First-principles data

With r2SCAN+rVV10, we obtain for CoAl(110) on KBr(110) (rock salt structure) an interfacial spacing d of 2.64 Å.

With r2SCAN+rVV10, we obtain for NiAl(110) on BeAl2O4(100) (olivine structure) an interfacial spacing d of 1.85 Å.

Calculations on Pt(111)/scheelite-type HfGeO$_4$(001) with r2SCAN+rVV10 yield an interfacial spacing d of 2.02 Å.

Calculations on Mo(110) on CaZrO3(001) (orthorhombic perovskite structure) with r2SCAN+rVV10 yield an interfacial spacing d of 1.70 Å.

With r2SCAN+rVV10, we obtain for Rh(111) on La2SiO5(−101) (X1 oxyorthosilicate structure) an interfacial spacing d of 2.00 Å.

With r2SCAN+rVV10, we obtain for Pt(001) on Ti-ended Ti3AlC2(0001) (312 MAX structure) an interfacial spacing d of 2.09 Å.

Calculations on Pb(001)/orthorhombic perovskite-type NaTaO$_3$(120) with r2SCAN+rVV10 yield an interfacial spacing d of 2.53 Å.

Calculations on CoAl(110) on AlN(11−20) (wurtzite structure) with r2SCAN+rVV10 yield an interfacial spacing d of 1.91 Å.

With r2SCAN+rVV10, we obtain for Cr(110)/TiO$_2$(100) (rutile type) an interfacial spacing d of 1.35 Å.

Calculations on CuPd(110)/TiO$_2$(101) (rutile type) with r2SCAN+rVV10 yield an interfacial spacing d of 1.95 Å.

With r2SCAN+rVV10, we obtain for Pb(111)/β-YF3-type YF$_3$(111) an interfacial spacing d of 2.50 Å.

Calculations on Mo(110)/rutile-type MgF$_2$(101) with r2SCAN+rVV10 yield an interfacial spacing d of 2.07 Å.

Calculations on NiAl(110)/rock salt-type MgO(110) with r2SCAN+rVV10 yield an interfacial spacing d of 2.12 Å.

With r2SCAN+rVV10, we obtain for V(110) on Ti-ended Ti2AlC(0001) (211 MAX structure) an interfacial spacing d of 2.39 Å.

With r2SCAN+rVV10, we obtain for Zn(0001) on LaScO3(100) (orthorhombic perovskite structure) an interfacial spacing d of 2.31 Å.

With r2SCAN+rVV10, we obtain for RuAl(110)/Sr-terminated orthorhombic perovskite-type SrZrO$_3$(101) an interfacial spacing d of 2.53 Å.